Compound; Symmetry; Case; Functional; Remark; Result; expt.
AlB2-type TaB2; P6/mmm, no. 191; +2.4% uniaxial strain along [11-20]; r2SCAN; -; "lattice parameter a 3.107 Å; lattice constant c 3.278 Å; ρ 12.12 g/cc; average nearest-neighbour interatomic distance 1.992 Å; minimum first-shell coordination distance d_min of Ta 2.424 Å; longest Ta–neighbour distance in the first coordination sphere 2.446 Å"; "unstrained TaB2 (AlB2 type, P6/mmm): a = 3.088 Å (X-ray diffraction); unstrained TaB2 (hexagonal, P6/mmm): density 12620 kg/m³"
Co5Si3; Cmmm, no. 65; -; r2SCAN; -; enthalpy of formation -0.36 eV/atom; -
ZnCa; Pm-3m, no. 221; -; PBEsol+D3(BJ); -; "C44 39.21 GPa; ν_VRH 0.238; longitudinal wave velocity of the polycrystalline aggregate 4.478 km s⁻¹; transverse elastic wave velocity in the polycrystal 2.627 km s⁻¹; θ_D from the mean sound velocity 308.4 K"; -
SnInTi6; Pm-3, no. 200; -; PBEsol+DMFT; -; "largest screened d-shell local moment in the paramagnetic phase 0.319 μB; largest instantaneous d-shell moment m_inst 1.692 μB; mass enhancement m*/m 1.347"; -
ZnNiCo2Sc4; R-3m, no. 166; -; SevenNet-l3i5 (machine-learned potential); -; "Hill shear modulus 29.35 GPa; polycrystalline Young's modulus (Hill) 80.32 GPa; C11 142.5 GPa; C12 89.18 GPa; C13 82.69 GPa; C33 124.0 GPa"; -
V2CrMn; Fm-3m; -; SOGGA11; -; enthalpy of formation -0.20 eV/atom; -
Ag5Ti; P4/mmm, no. 123; -; MACE-MPA-0 (machine-learned potential); without LO-TO splitting; ω_max(Γ) 192 cm-1; -
InCr4Mo; F-43m, no. 216; -; PET-OMat-S (machine-learned potential); -; bulk modulus K 205 GPa; -
Pd7NiB4; Cm, no. 8; -1.6% uniaxial strain along [001]; r2SCAN; -; V/N 12.3 Å3/atom; -
Mo4W5; I4/mmm, no. 139; -; MS1; -; DOS within ~0.2 eV of E_F 0.481 states/eV per atom; -
NiFeZr4; I422, no. 97; -; PBEsol; -; bulk modulus K 123 GPa; -
VAlNa2O4; P2/m, no. 10; -; PBEsol; not the ground state; magnetic moment 0.00 Bohr magnetons per atom; -
antipolar orthorhombic ZrO2; -; -; TASK; -; electron effective mass 1.61 m₀; -
Ti3MoRu2; P-3m1; -; PBEsol; -; enthalpy of formation -0.51 eV/atom; -
IrY6O12; R-3, no. 148; +4.5% uniaxial strain along [0001]; HSE06; -; magnetic moment 0.16 Bohr magnetons per atom; -
Li4SiGeS6; Cm, no. 8; +3% biaxial strain in the (001) plane, other dimensions held; rSCAN; -; computed smallest direct gap 1.634 eV; -
Zn5Hg2S5Se2; R3m, no. 160; -; PET-OMat-S (machine-learned potential); -; softest optical mode frequency at q = 0 (negative if unstable) 21.77 cm-1; -
Ga2Sc5C3; R-3m, no. 166; -; r2SCAN; doubtful: it includes the strain energy of another functional's geometry; enthalpy of formation -0.59 eV/atom; -
PbGeAs2; I-42d, no. 122; at 1 GPa; TM; doubtful: it relaxed to a cell whose proportions differ from the given one's by over 8%; V/N 24.2 Å3/atom; -
TiRh; P4/mmm; -; PBEsol; -; "DOS within ~0.2 eV of E_F 1.217 states/eV per atom; average Fermi velocity 3.664 10⁵ m/s"; -
Ti3MnS6; R-3; -; MACE-MPA-0 (machine-learned potential); -; enthalpy of formation -1.26 eV/atom; -
Pb3Si13; R3m, no. 160; +3% uniaxial strain along [0001]; HSE06; -; computed band gap E_g 0.00 eV; -
Cu4Pt3; R3m, no. 160; +1% biaxial strain in the (0001) plane; r2SCAN; -; computed band gap E_g 0.00 eV; -
SrZrF6; Fm-3m; on the lattice of SrTiF6; HSE06+BSE; -; "binding energy E_bind of the lowest momentum-direct exciton 3.775 eV; energy of the lowest optically active exciton 6.380 eV; refractive index n at 589 nm with electron-hole interaction 1.463"; -